When Sn substituting for P (site 2 of 2) in In3PSb2 (space group P3m1) (1 in 6) is calculated with PBEsol (remark: doubtful: the moment doesn't fit the electron count, so bands are partly filled on this k-mesh), the net spin moment of the cell is 0.758 μB and the largest spin moment on one atom is 0.076 μB.
We ran PBEsol+DMFT on a neutral Y vacancy (18-fold site) in Co3Ga2Y (space group P6/mmm, #191) (36-atom supercell) and found that its largest lasting moment of a d shell in the paramagnet is 0.511 μB and its largest instantaneous moment of a d shell is 1.497 μB.
When Zn substituting for Ni in O1-NiO2 (space group P-3m1) (5.56% Zn) is calculated with SCAN+rVV10, the net spin moment of the cell is 2 μB and the largest spin moment on one atom is 0.285 μB.
When the (11-20) surface of NaGeP (space group P63mc) (9.0 Å film) is calculated with HSE06, the ionization potential is 4.0 eV.
We ran mBEEF on a neutral Na vacancy in Al2KNaSi2 (space group P4mm, #99) (48-atom supercell) and found that its calculated gap between filled and empty levels is 0.000 eV.
When the (0 1 0) surface of Ag6La5Sr (space group Cmmm, #65) (film thickness 8.0 Å) is calculated with SOGGA (remark: doubtful: it includes the strain energy of another functional's geometry), the surface energy is 0.9 J/m².
We ran LDA on Pb replacing Pt in Cu3Au-type Pt3Ti (sublattice concentration 1/24) (remark: doubtful: it includes the strain energy of another functional's geometry) and found that its substitution energy is 3.4 eV.
When MoCr4 (space group I4/m) is calculated with PET-OMat-S (machine-learned potential), the volume is 12 Å³ per atom.
When the (1 0 0) surface of Ge3LaPt (space group P2/m, #10) (film thickness 17.0 Å) is calculated with HSE06, the calculated band gap is 0.0 eV.
When the (1 1 0) surface of CaGeSr (space group F-43m, #216) (film thickness 7.8 Å) is calculated with HSE06, the calculated band gap is 0.2 eV.
When a sheet of BrH3O (space group R3m, #160) (1-layer) is calculated with HSE06+D3, the calculated band gap is 6.4 eV.
We ran r2SCAN+D3(BJ) on S2Se2SnV (space group Cm, #8) and found that its lattice constant a is 13.32 Å, its lattice constant b is 3.541 Å and its lattice constant c is 6.395 Å.
We ran PBEsol on AgS2Y (space group P3m1, #156) and found that its mean electron effective mass is 0.84 electron masses.
We ran r²SCAN on O12Rh2Y5 (space group C2/m, #12) and found that its density of states within about 0.4 eV of the Fermi level is 0.212 states/eV per atom, its spin polarisation near the Fermi level is -86.38 %, its shear modulus (Hill average) is 70.41 GPa, its Young's modulus (Hill average) is 184.8 GPa, its largest spin moment on one atom is 0.769 μB and its Poisson's ratio (Hill average) is 0.312.
When a neutral S vacancy in GaIn3S3Se3 (space group R3, #146) (40-atom supercell) is calculated with r²SCAN, the mean outward shift of the defect site's first shell of neighbours is 0.019 Å and the largest shift of a host atom is 0.890 Å.
We ran SevenNet-0 (machine-learned potential) on the (1 0 0) surface of BaFS (space group C2/m, #12) (film thickness 5.9 Å) and found that its surface energy is 0.4 J/m².
When a neutral C interstitial in NbW3Al2N6 (space group P1) (36-atom cell) is calculated with HSE06, the density of states within about 0.4 eV of the Fermi level is 0.149 states/eV per atom.
We ran r²SCAN on CuF6Pb (space group R-3, #148) and found that its volume is 14 Å³ per atom.
We ran r²SCAN on Br replacing O (6-fold site) in KNbO3 (space group Amm2, #38) (sublattice concentration 1/18) and found that its lattice constant a is 3.981 Å, its lattice constant b is 5.949 Å, its lattice constant c is 5.905 Å, its mean distance from the doped site to its nearest neighbour is 2.671 Å and its change in volume per atom is 6.751 %.
We ran TASK on a neutral Fe interstitial in FePtSb2Zr2 (space group I-42d, #122) (24-atom supercell) (remark: doubtful: the run may have ended in a false, metastable or unconverged electronic or spin state) and found that its largest spin moment on one atom is 2.309 μB.
We ran PBEsol on CNNb2 (space group P63/mmc, #194) and found that its density of states within about 0.4 eV of the Fermi level is 0.389 states/eV per atom.
When a neutral N interstitial in Ag3In4Sn (space group P3m1, #156) (relative to the pure elements, supercell of 32 atoms) is calculated with PET-OMat-S (machine-learned potential), the formation energy is 1.3 eV.
When Cu substituting for Co (site 1 of 2) in Co3B2O6 (space group Pnnm) (1 in 12) is calculated with r2SCAN+rVV10 (remark: not the ground state), the substitution energy is 0.8 eV.
We ran HSEsol on Sb replacing vanadium in Se8TaV2W (space group Imm2, #44) (sublattice concentration 1/4) and found that its net spin moment of the cell is 4.01 μB and its largest spin moment on one atom is 1.477 μB.
We ran PBEsol+SOC on GeVZr (space group I4/mmm, #139) and found that its density of states within about 0.2 eV of the Fermi level is 0.579 states/eV per atom.
When Al replacing Ga (next to 1 As and 3 Sb) in AsGa2In5Sb6 (space group Cm, #8) (sublattice concentration 1/6) is calculated with PBEsol, the substitution energy is -0.1 eV.
We ran rVV10 on a sheet of HfSeHBr (space group R3m) (3 layers) and found that its cleavage energy is 0.5 J/m².
We ran PBEsol on N4NbZr4 (space group I4/m, #87) and found that its elastic constant C33 is 484.6 GPa, its elastic constant C44 is 113.6 GPa, its Poisson's ratio (Hill average) is 0.257, its longitudinal speed of sound in a polycrystal is 7.564 km/s, its transverse speed of sound in a polycrystal is 4.329 km/s and its elastic Debye temperature is 613.3 K.
When Zr5GeN8 (space group I-4) is calculated with r²SCAN (remark: doubtful: the cell and its end members may not have kept one structure), the energy of mixing from Zr3N4 and Ge3N4 in the I-43d structure is 165.9 meV/atom.
We ran PBEsol on B8C4SSe3 (space group C2, #5) and found that its volume is 9 Å³ per atom.
We ran PBEsol on Ni3Sc2Zn (space group P63/mmc, #194) and found that its bulk modulus is 140 GPa.
We ran HSE06 on the (1 1 0) surface of OS2Sb2 (space group Cmc21, #36) (film thickness 11.1 Å) and found that its calculated band gap is 2.2 eV.